* uncharged aqueous species [Pd(C2H4NO2)(OH)(H2O)], square planar, singlet, ligand bound by 1 amine N and 1 carboxyl O; ligand, in any protonation state: glycinate: ωB97M-V/SMD//B3LYP-D4 with no outer waters IAO partial charge of Pd 0.93 e, glycinate group charge from IAO analysis -0.45 e, intrinsic atomic orbital (IAO) charge of the aqua ligand 0.16 e, OH ligand charge (IAO) -0.64 e, intrinsic atomic orbital (IAO) charge of the most positive hydrogen 0.443 e